Computed values

ScInAlN3 (P3m1), (11-20) surface, 4.7 Å film
functional: SevenNet-0+D3(BJ) (machine-learned potential)
surface energy γ: 2.4 J m⁻²

TiAu3 (I4/mmm), (100) surface, 6.4 Å film
functional: DFT (PBEsol)
remark: doubtful: it includes the strain energy of another functional's geometry
surface energy γ: 1.8 J m⁻²

wolframite WNiO4 (001), slab thickness = 9.8 Å
functional: DFT (PBEsol)
surface energy γ: 1.3 J m⁻²

Sn2SSe (11-20) (#166), slab thickness = 4.1 Å
functional: MS2
remark: doubtful: it includes the strain energy of another functional's geometry
surface energy γ: 0.1 J m⁻²

NbAs (100) (#109), slab thickness = 6.9 Å
functional: DFT (PBE)
surface energy γ: 2.1 J m⁻²

Zr2HfCN2 (010) (#44), slab thickness = 6.9 Å
functional: SevenNet-l3i5 (machine-learned potential)
surface energy γ: 1.5 J m⁻²

WC-type NbN (11-20), slab thickness = 8.7 Å
functional: rev-vdW-DF2
remark: doubtful: it includes the strain energy of another functional's geometry
surface energy γ: 3.3 J m⁻²

HfO2 (P42/nmc), (100) surface, 9.0 Å film
functional: r2SCAN meta-GGA
remark: doubtful: it includes the strain energy of another functional's geometry
surface energy γ: 1.8 J m⁻²

tetragonal Ni2BaAs2 (101), slab thickness = 3.8 Å
functional: PET-OMat-S (machine-learned potential)
surface energy γ: 0.6 J m⁻²

SrCaTi2O6 (I-42m), (100) surface, 8.2 Å film
functional: MACE-MPA-0 (machine-learned potential)
surface energy γ: 0.9 J m⁻²

IrZr2 (101) (#140), slab thickness = 6.4 Å
functional: r2SCAN meta-GGA
remark: doubtful: it includes the strain energy of another functional's geometry
surface energy γ: 1.9 J m⁻²

Rh2O3(II)-type Al2O3 (010), slab thickness = 9.6 Å
functional: optB88-vdW
remark: doubtful: it includes the strain energy of another functional's geometry
surface energy γ: 2.4 J m⁻²
experiment: Al2O3 (phase not stated): mean surface energy 0.905 J/m² (polycrystal)